First-principles data

rhombohedral Bi2Rh2Li3 [R3m]
functional: r²SCAN
enthalpy of formation: -0.36 eV per atom

tetragonal RuTi2 [I4/mmm]
functional: r²SCAN
enthalpy of formation: -0.56 eV per atom

rhombohedral Mo2Nb3Ta2 [R-3m]
functional: r²SCAN
enthalpy of formation: -0.10 eV per atom

cubic VHf7O16 [Fm-3m]
functional: r²SCAN
enthalpy of formation: -3.51 eV per atom

cubic Ga15SbN16 [Im-3m]
functional: r2SCANh
enthalpy of formation: -0.06 eV per atom

orthorhombic NiVAs [Pnma]
functional: r²SCAN
enthalpy of formation: -0.51 eV per atom

tetragonal In2MgCu2S5 [I-42d]
functional: r²SCAN
enthalpy of formation: -0.84 eV per atom

ScTiO [P3m1]
functional: r²SCAN
enthalpy of formation: -1.98 eV per atom